crystal	space group	system	theory	remark	result
ordered Cd₀.₈Hg₀.₂Se₀.₂Te₀.₈	P1	-	r²SCAN	-	calculated VBM–CBM gap 0.74 eV
hafnium molybdate (HfMo₂O₈)	P3̄m1	-	LAK	-	hole conductivity effective mass (directional harmonic mean) 2.561 mₑ
ordered Ti₂CGe₀.₅Sn₀.₅	P6̄m2	-	PBEsol	-	heat of formation -0.87 eV per atom
Al4 Ga3 P7	R3	neutral native Al interstitial (Alᵢ), 28-atom cell, from the pure elements	HSE06	doubtful: it includes the strain energy of another functional's geometry	formation enthalpy 4.53 eV